Calculated properties

- Co2AlSi2 [P-3m1], (10-10) in-plane biaxial strain of +1.5%: PBEsol DOS within ~0.2 eV of EF 0.295 states/eV per atom, strain-induced change in total energy 6.956 meV/atom, mean biaxial stress (tension positive) 5.999 GPa
- Zr3ON [R32]: PBEsol DOS within ~0.2 eV of EF 0.437 states/eV per atom, modulus of rigidity (Hill average) 115.5 GPa, isotropic Young's modulus in the Voigt–Reuss–Hill (VRH) scheme 290.9 GPa, C11 360.8 GPa, C12 108.5 GPa, C13 133.1 GPa
- WCoCuAl [P4mm]: HSE12 DOS within ~0.2 eV of EF 0.282 states/eV per atom, average band velocity magnitude at EF 6.657 10⁵ m/s
- LaHf2Zn [P4/mmm]: HSE06 DOS within ~0.2 eV of EF 0.529 states/eV per atom, average band velocity magnitude at EF 3.573 10⁵ m/s
- NbRuIrCo [Pmmm], at 1.5 gigapascals: HISS DOS within ~0.2 eV of EF 0.406 states/eV per atom, average band velocity magnitude at EF 6.603 10⁵ m/s
- δ′-niobium(III) nitride [P6_3/mmc], +1.6% strain applied along the [0001] axis: HSE12 DOS within ~0.2 eV of EF 0.106 states/eV per atom, strain-induced change in total energy 5.662 meV/atom, axial stress under uniaxial loading (tensile positive) 10.66 GPa
- TiP-type zirconium monoarsenide, P63/mmc before relaxation: MS1 DOS within ~0.2 eV of EF 0.305 states/eV per atom
- CaHfCu4Al2 [P-6m2]: SOGGA11 DOS within ~0.2 eV of EF 0.482 states/eV per atom
- Nb2CSb [R-3m]: LAK DOS within ~0.2 eV of EF 0.697 states/eV per atom, average band velocity magnitude at EF 4.175 10⁵ m/s
- ScMnNiPt [F-43m], fixed ScMnRhPt cell: MS2 DOS within ~0.2 eV of EF 0.707 states/eV per atom, average band velocity magnitude at EF 4.514 10⁵ m/s, spin polarization P close to the Fermi level -27.05 %, maximum site-projected spin moment 4.071 μB
- Ru2IrAg [Pmmm]: rSCAN DOS within ~0.2 eV of EF 1.098 states/eV per atom, average band velocity magnitude at EF 3.563 10⁵ m/s
- Ag2HgSiSe3Te [Cm], (001) biaxial strain, ε∥ = +1.5%, ε⊥ = 0: vdW-DF3-opt2 DOS within ~0.2 eV of EF 0.077 states/eV per atom
- GdSnC [P4/nmm]: PBEsol+SOC DOS within ~0.2 eV of EF 0.597 states/eV per atom, maximum site-projected spin moment 6.670 μB, largest magnitude of the atomic orbital moment μL 0.021 μB
- NbTiGe2 [P2/m]: r²SCAN+SOC DOS within ~0.2 eV of EF 0.490 states/eV per atom, average band velocity magnitude at EF 4.692 10⁵ m/s
- YAuOS [R-3m]: GAM DOS within ~0.2 eV of EF 0.105 states/eV per atom
- chromium monogermanide [P2_13], (001) in-plane biaxial strain of +1%: rev-vdW-DF2+SOC DOS within ~0.2 eV of EF 1.006 states/eV per atom, maximum site-projected spin moment 1.031 μB, largest magnitude of the atomic orbital moment μL 0.005 μB